the reaction CHNH* → CH* + NH* on Ru(10-11) was studied in harmonic transition-state theory on RPBE//rev-vdW-DF2, where its log10 of the forward rate constant in s⁻¹ at 200 °C equals 2.4, its log10 of the forward rate constant in s⁻¹ at 300 °C equals 4.3, its log10 of the forward rate constant in s⁻¹ at 400 °C equals 5.6 and its log10(k_rev/s⁻¹) at 300 °C, per site at unit coverages equals -5.7. Within ωB97M-V/SMD//B3LYP-D4, the first transition state for cleavage of the Sn–O bond in the SnO2 cluster model Sn(OH)3-OSn(OH)3 by HF2⁻ in aqueous solution (3 further explicit waters, etchant at 1 mol/L, a path on which the metal first binds the new group; at this point: Sn-F forms and H transfer) is found to have a Sn–O(leaving group) Wiberg bond index of 0.46, an IAO charge on the central Sn atom of 1.97 e, an IAO-derived partial atomic charge on the O being displaced of -0.87 e and a Wiberg bond order of the Sn–F bond being formed of 0.04. Within r2SCAN+rVV10//rev-vdW-DF2, the (01-11) trigonal Ni2Al3 surface in P-3m1, #164 (outer planes as cut: Ni/Al/Ni/Al at depths of 0.0/0.5/1.1/1.4 Å, axes: 4.0 × 4.0 × 4.9 Å) (remark: not checked against measurements) is found to have a surface energy γ (at mid-range chemical potentials) of 3.14 J m⁻². Co(MeCp)2 adsorbed on α-cristobalite SiO2(101) with 4.9 single silanols per nm² (coverage 0.61 per nm², intact) was studied in r2SCAN+rVV10, where its net Bader charge of the adsorbate equals 0.04 e, its E_vac(after adsorption) − E_vac(before adsorption) equals -0.42 eV and its absolute Hirshfeld spin moment of the adsorbate equals 1.01 μB. Within RPBE//rev-vdW-DF2, IrF* + H* -> Ir* + HF* on iridium(211) (remark: the saddle is only one stage's, and another may be higher; DFT didn't follow the whole path) is found to have a barrier height from the separately adsorbed reactants of 1.44 eV. Within ωB97M-V//ωB97X-D3(BJ), the gas-phase dissociation HfCl3(NHMe)⁺ → HfCl2(NHMe)⁺ + Cl (remark: not checked against measurements) is found to have a dissociation energy (T = 0 K) of 3.18 eV. Within RPBE, WSi2 (C11b), (103)[010] symmetric tilt GB, Cu on W site (solute coverage of one atom per 1.00 nm²) (remark: not checked against measurements) is found to have a change in ideal work of separation per segregant atom, Rice-Wang thermodynamic model, segregant at its most favourable site on either fracture surface (negative if embrittling) of -2.13 eV. Within r2SCAN-D4//ωB97X-D3(BJ), the gas-phase dissociative electron attachment e⁻ + BCl2(OMe) → BCl2⁻ + OCH3 (remark: not checked against measurements) is found to have a thermodynamic threshold energy at 0 K of 4.35 eV. Within PBE0-D3(BJ)/SMD//B3LYP-D4 with no outer waters and a literature proton hydration energy, the acid dissociation [Ni(OH)(H2O)5]²⁺ ⇌ [Ni(OH)2(H2O)4]⁺ + H⁺ in water (remark: the same calculation in ωB97M-V/SMD missed its lab check; the method's mean absolute error on like measurements is 4.1 log units; a ligand is largely a radical, so the oxidation state is only formal) is found to have a pK_a at 25 °C of 3.4. Within RPBE ΔSCF on r2SCAN+rVV10 geometries, a surface Pt atom (bonded to 9 Pt, and to O of the adsorbate; 0.1 Å above the adsorbate-free surface's top heavy atom) beside the adsorbed product of the step MoO2Cl2 → MoO2Cl* + Cl* on clean (111) surface of platinum (0.94 nm⁻² coverage) (remark: its lab check passed, but had no case like this; the program warned about the relaxation's electronic state; the product may have lower forms) is found to have a Pt 4f7/2 BE (vs. E_F, one-point calibration to experiment) of 71.25 eV and a platinum 4f7/2 core-electron binding energy shift (ΔCEBE) from the same level in the substrate of 0.19 eV. The migration of a substitutional Sb impurity atom into a neighboring V_W in cubic W in Im-3m, #229 (jump vector (0.5, 0.5, 0.5) in fractional coordinates, jump length 2.74 Å) was studied in PBEsol (remark: not checked against measurements), where its forward hop barrier equals 0.47 eV. the reaction PtO(OH)(g) → Pt(OH)(g) + O(g) was studied in PBE0-D3(BJ)//ωB97X-D3(BJ) (remark: not checked against measurements), where its ΔE_diss(0 K) equals 4.31 eV. Within PBEsol, a Cr atom occupying a Ta lattice site in θ-TaN (remark: not checked against measurements) is found to have a lowest principal elastic dipole moment (positive sign: defect expands the lattice) of -14.6 eV, a median of the three elastic dipole tensor eigenvalues (positive when the crystal tends to expand) of -9.2 eV and a largest principal value of the elastic dipole tensor (positive for lattice expansion) of -9.2 eV. The reaction NH2* + triazole → C2H2N3* + NH3 (triazole = 1,2,4-triazole) on a-Si3N4 with 4.3 NH2/nm² and 4.3 NH/nm² (surface cell area 1.16 nm², p = 10 Pa) was studied in transition-state theory on rev-vdW-DF2//r2SCAN+rVV10 (remark: this method missed its lab check on sticking probabilities; a lower path may exist; its edge-sharing tetrahedra may be unusually reactive; one patch of a glass that a learned potential made; the slab has a lower form), where its log10 of net reaction events per site per second at 150 °C, disregarding competing reactions equals -5.2, its log10 of net reaction events per site per second at 250 °C, disregarding competing reactions equals -4.3, its log10 of net reaction events per site per second at 350 °C, disregarding competing reactions equals -3.7 and its log10 of net reaction events per site per second at 450 °C, disregarding competing reactions equals -3.3. Within HSE06 on r2SCAN geometries, an In atom (bonded to 6 O; 3.36 Å from the defect) at interstitial H (charge -1; as H on metal; nearest metals In at 1.9 Å, In at 2.0 Å, In at 3.2 Å, In at 3.4 Å and In at 3.5 Å) in amorphous In-Ga oxide (In:Ga = 3:1) (remark: such values missed their lab check, which had only other elements; a learned potential made the glass; usually not the lowest form at this charge) is found to have a ¹¹⁵In nuclear quadrupole coupling constant (C_Q) of 321 MHz. Within RPBE//rev-vdW-DF2, the decomposition of surface-bound CHCHC to surface-bound CCHC and hydrogen adatom on Ni(111) (remark: not checked against measurements) is found to have a ΔE_rxn (species adsorbed separately) of 0.21 eV. the reaction BCl2(OH)(g) + e⁻ → BCl(OH)⁺(g) + Cl(g) + 2e⁻ was studied in B2GP-PLYP-D3(BJ)//ωB97X-D3(BJ) (remark: not checked against measurements), where its thermodynamic threshold energy at 0 K equals 12.09 eV. Interstitial H next to a Cl atom occupying an O lattice site in m-ZrO2 (charge +2, at a 3-fold site of O, C1 symmetry, atom: the defect's H, with 1 O and 1 Zr as neighbours) was studied in r2SCAN, where its Einstein frequency along the stiffest axis (all other atoms fixed) equals 3466 cm-1, its Einstein-oscillator wavenumber ν̃_E for one atom vibrating along its second-stiffest axis in an otherwise rigid lattice equals 855 cm-1 and its single-atom vibrational frequency in the softest direction with all other atoms frozen equals 725 cm-1. orthorhombic YNiC2 in Amm2, #38 (structure optimized with r2SCAN, axes chosen so that c > b > a) was studied in r2SCAN (remark: the lattice has imaginary phonons at 295 K in one or more functionals), where its G/A (ballistic) across (001) equals 0.186 ×10¹⁵ S/m², its G/A (ballistic) across (100) equals 0.573 ×10¹⁵ S/m², its G/A (ballistic) across (010) equals 0.277 ×10¹⁵ S/m², its G/A (ballistic) across (110) equals 0.458 ×10¹⁵ S/m², its G/A (ballistic) across (101) equals 0.498 ×10¹⁵ S/m² and its G/A (ballistic) across (011) equals 0.246 ×10¹⁵ S/m². gaseous CoCl2(NH3) (name: amminedichlorocobalt) was studied in ωB97M-V//ωB97X-D3(BJ) (remark: not checked against measurements), where its VIE equals 9.66 eV, its first adiabatic ionization energy equals 9.36 eV, its vertical electron affinity EA_v equals 1.28 eV and its adiabatic electron affinity (optimised anion fragmented but still loosely held together) equals 1.67 eV. Within r2SCAN+rVV10, a F atom occupying a N lattice site in hexagonal BN is found to have a Q_Bader(F), q = +2 of -0.87 e, a Q_Bader(F), q = 0 of -0.89 e and a Q_Bader(F), q = -1 of -0.90 e. Within HSE06, Ca on Al's site in wurtzite AlN in P63mc (net spin 1 μB at charge 0 and 0 μB at charge -1) (remark: the carrier changes its orbital on the way; such barriers missed their lab check, and real ones can be far lower) is found to have a Marcus barrier for valence-band hole capture by the -1 charge state of 0.03 eV. Within r2SCAN, t-phase ZrO2 (P42/nmc) with 18.8% Dy (cation-site basis) and 4.69% compensating O vacancies (O-site basis) (zero stress, one Zr26Dy6O61 special quasirandom structure (SQS)) (remark: the same calculation in r2SCAN+rVV10 missed its lab check; the polar phase is strongly distorted; a more distorted form of the stress-free polar phase is lower; the tetragonal cell has distorted in this method; nearer to cubic than to tetragonal) is found to have an energy referenced to the polar Pca21 structure of -66.3 meV per formula unit. A surface Ni atom (bonded to H and 4 Si, and to Si of the adsorbate; 0.1 Å above the adsorbate-free surface's top heavy atom) beside reacted SiH4 (split into SiH3 (on Ni and Si) and H (on Si)) on pristine (010) facet of Pnma NiSi (smallest lattice constant b) (0.89 nm⁻² coverage) was studied in RPBE ΔSCF on r2SCAN+rVV10 geometries (remark: its lab check passed, but had no case like this; the thin slab distorts; the surface is metastable, as it has a lower form; its calibration, in a metal, may not carry over; other products may be lower), where its Ni 2p3/2 BE (vs. E_F, one-point calibration to experiment) equals 853.19 eV. Within r2SCAN+rVV10, the etch step *ReO3 + *F → ReO3F(g) (the Re is an adatom, and takes F from the terrace) on Re(0001) with a terrace F coverage of 3.8 nm⁻² (1.05 nm² supercell) (remark: not checked against measurements; a higher saddle may lie on the way; the products lie above the transition state; the saddle covers only part of the step) is found to have a reaction barrier of 0.56 eV and an effective barrier including desorption, defined as the largest rise from any state to a later state of 3.62 eV. Within r2SCAN, brittle cleavage on a (111) plane containing an interstitial nitrogen layer in cubic Si in Fd-3m, #227 (N at the cleaved surface after relaxation, N areal density 1.95 nm⁻², i.e. 1 per 4 in-plane primitive cells, uncharged cell, interlayer spacing 2.36 Å at the cut) is found to have a q_Bader(N) of -2.09 e, a d_min(N-Si) of 1.632 angstrom, a signed perpendicular distance Δz of N above the outermost atom of the host of 0.47 angstrom and an atomic magnetic moment of nitrogen of 0.01 μB. the reaction 3 Mo(s) + SiH4(g) → Mo3Si(s) + 2 H2(g) was studied in optB88-vdW//rev-vdW-DF2 (remark: not checked against measurements), where its E_elec(products) − E_elec(reactants) equals -1.19 eV, its Gibbs free energy change at 200 °C for gaseous reactants and products each at 1 bar equals -1.69 eV, its Gibbs free energy change at 300 °C for gaseous reactants and products each at 1 bar equals -1.78 eV and its Gibbs free energy change at 400 °C for gaseous reactants and products each at 1 bar equals -1.88 eV. CH3N on Al-terminated gamma-TiAl(110) was studied in r2SCAN+rVV10//rev-vdW-DF2 (remark: the same calculation in rev-vdW-DF2 missed its lab check; the slab's lower magnetic state isn't used), where its E_form (ref. CH4(g), NH3(g), H2(g)) equals 0.03 eV. an isolated neutral Y–Rh atom pair (lowest state found, E(AB) − E(A) − E(B)) was studied in scalar-relativistic ωB97M-V (remark: not checked against measurements), where its interaction potential at an internuclear distance of 0.7 Å equals 861.4 eV, its interaction potential at an internuclear distance of 0.8 Å equals 518.7 eV, its interaction potential at an internuclear distance of 0.9 Å equals 307.9 eV, its interaction potential at an internuclear distance of 1 Å equals 183.2 eV, its interaction potential at an internuclear distance of 1.1 Å equals 109.7 eV and its interaction potential at an internuclear distance of 1.2 Å equals 65.49 eV. Cl on O's site in amorphous In-Ga oxide (In:Ga = 1:2) was studied in HSE06 (relaxed in HSE06) (remark: a learned potential made the glass; not checked against measurements), where its intersite standard deviation of the energy change on filling the oxygen vacancy (per ½Cl2 consumed, vacant site charge 0, filled site charge +1, ε_F at the CBM) equals 0.90 eV and its intersite standard deviation of the energy change on filling the oxygen vacancy (per ½Cl2 consumed, vacant site charge +2, filled site charge +1, ε_F at the CBM) equals 0.78 eV. P on Si's site in HfSiO4 in I41/amd (net spin 1 μB at charge -2 and 0 μB at charge -3) was studied in r2SCAN (remark: one charge is never the lowest (negative U); it has rearranged away from the named sites; such energies were too low in their lab check), where its vertical optical ionization energy, electron to the conduction band, initial charge state -3 equals 3.05 eV and its E_em^vert (h⁺ capture, initial q = -3) equals 2.94 eV. Within LAK on r2SCAN geometries, an In atom (bonded to 6 O at 2.08 to 2.36 Å) in amorphous In-Ga-Zn-O (In:Ga:Zn = 3:1:2) (non-defective cell, melt-quench realization 7) (remark: such values missed their lab check, which had only other elements; a learned potential made the glass; the sign means little, as η is near 1) is found to have a ¹¹⁵In nuclear quadrupole coupling constant (C_Q) of -281 MHz.